DFT results

When Mg₂CdZnTe₄ (space group Cm) is calculated with PET-MAD-S 1.6 (machine-learned potential), the lowest q = 0 optical phonon frequency ν_opt (minus sign if imaginary) is 37.06 cm-1.
We ran PET-OMat-S (machine-learned potential) on V₂TiSi₂C₅ (space group P3m1) and found that its lowest q = 0 optical phonon frequency ν_opt (minus sign if imaginary) is 64.28 cm-1.
When ZnZrPd₂ (space group P6₃/mmc) is calculated with PBEsol, the lowest q = 0 optical phonon frequency ν_opt (minus sign if imaginary) is 69.81 cm-1.
We ran MACE-MPA-0 (machine-learned potential) on CrPd₆Au₂ (space group C2/m) (remark: not the ground state) and found that its lowest q = 0 optical phonon frequency ν_opt (minus sign if imaginary) is 61.27 cm-1.
We ran PET-OMat-S (machine-learned potential) on Nb₂MoAl₇Co (space group Cm) and found that its lowest q = 0 optical phonon frequency ν_opt (minus sign if imaginary) is 104.8 cm-1.
We ran MACE-MPA-0 (machine-learned potential) on VW₃N₅ (space group Cm) (remark: doubtful: it relaxed to a cell whose proportions differ from the given one's by over 8%) and found that its lowest q = 0 optical phonon frequency ν_opt (minus sign if imaginary) is 68.75 cm-1.
We ran PBEsol on Ga₆PSb₅ (space group Pmmm) and found that its lowest q = 0 optical phonon frequency ν_opt (minus sign if imaginary) is -45.91 cm-1.
When LaPtGe₂Si (space group I4mm) is calculated with rev-vdW-DF2, the lowest q = 0 optical phonon frequency ν_opt (minus sign if imaginary) is 83.32 cm-1.
When Hf₂ZrNi₄Ge₂Si₂ (space group Immm) is calculated with PBEsol, the lowest q = 0 optical phonon frequency ν_opt (minus sign if imaginary) is 89.34 cm-1.
When Li2ZnGeSe4 (space group Pmn21) is calculated with PET-OMAD-S (machine-learned potential), the lowest q = 0 optical phonon frequency ν_opt (minus sign if imaginary) is 47.17 cm-1.
We ran EAM (force field) on Co₃PtCu₃ (space group R3m) and found that its lowest q = 0 optical phonon frequency ν_opt (minus sign if imaginary) is 40.44 cm-1.
When Ag2CaSiSSe3 (space group Cm) is calculated with MACE-MPA-0 (machine-learned potential), the lowest q = 0 optical phonon frequency ν_opt (minus sign if imaginary) is 29.45 cm-1.